Ru5Pt (P-6m2) by TPSS -> density of states within about 0.2 eV of the Fermi level 0.908 states/eV per atom
epsilon-tantalum nitride (P-62m), -1.5% (0001) biaxial strain by AM05 -> density of states within about 0.2 eV of the Fermi level 0.094 states/eV per atom, energy relative to the unstrained cell 11.28 meV/atom, mean in-plane stress, positive in tension -11.11 GPa
Na6O2ClI (P4/mmm) by MACE-MPA-0 (machine-learned potential) -> shear modulus (Hill average) 21.84 GPa, Young's modulus (Hill average) 52.50 GPa, elastic constant C11 56.87 GPa, elastic constant C12 16.37 GPa, elastic constant C13 15.44 GPa, elastic constant C33 56.08 GPa
hexagonal Mg<sub>2</sub>WB<sub>6</sub> (P6/mmm), +2% (0001) biaxial strain by DFT-PBEsol -> lattice constant a 3.072 Å, lattice constant c 10.43 Å, density 5.795 g/cm³, mean distance to the nearest neighbour 1.997 Å, shortest distance from Mg to its first shell of neighbours 2.455 Å, longest distance from Mg to its first shell of neighbours 2.571 Å